the (101) Cs$_2$TeCl$_4$Br$_2$ surface (No. 139) (d$_{slab}$ = 12.2 Å) was studied in N12-SX, where its calculated VBM–CBM gap equals 3.26 eV.

Within PBEsol, BiLuO$_4$ (No. 13) is found to have a calculated VBM–CBM gap of 0.49 eV.

Within r²SCAN, BeHg$_4$STe$_4$ (No. 8) (remark: doubtful: the k-mesh, or the interpolation on it, may be too coarse) is found to have a unit cell dimension a of 7.635 Å and a unit-cell edge length c of 18.43 Å.

the (11$\bar{2}$0) Al$_3$RhS$_6$ surface (No. 148) (d$_{slab}$ = 12.0 Å) was studied in PBEsol, where its specific surface energy equals 0.74 J/m^2.

Ru6RhAl7 (P4/mmm) was studied in r²SCAN, where its ΔH$_f$ equals -0.79 eV atom⁻¹.

Within HISS+SOC, a two-dimensional (2D) nanosheet of GaBNP (No. 12) (1-layer-thick film) is found to have a calculated VBM–CBM gap of 2.60 eV.

Within AM05, V$_{C}^{×}$ (site 1 of 4) in MoSi$_3$C$_4$ (No. 1) (32-atom simulation cell, with respect to the elemental phases) (remark: doubtful: it includes the strain energy of another functional's geometry) is found to have a formation energy E$_f$ of 2.88 eV.

Within r²SCAN+SOC, In$_{Sb}$ in PtBa$_6$Sb$_2$ (No. 157) (substitution level 1/6) is found to have a N(E) within ~0.4 eV of E$_F$ of 0.801 states/eV per atom.

Within r²SCAN, Ta$_{Ti}$ in Ti$_2$Si$_3$C$_5$ (No. 119) (substitution level 1/10) is found to have a ΔE$_{sub}$ of 0.54 eV.

Within SG4, Pb$_{Ge}$ in L12 Ni$_3$Ge (substitution level 1/8) is found to have a N(E) within ~0.4 eV of E$_F$ of 0.729 states/eV per atom.

The (100) surface of Ta2Ni3 (P4/nmm) (9.4 Å film) was studied in BLYP, where its calculated VBM–CBM gap equals 0.00 eV.

Pt$_3$PdZr$_4$Ge$_4$ (No. 6) was studied in r²SCAN, where its N(E) within ~0.4 eV of E$_F$ equals 0.248 states/eV per atom and its mixing energy relative to ZrPtGe and ZrPdGe in the Pnma structure equals -3.009 meV per atom.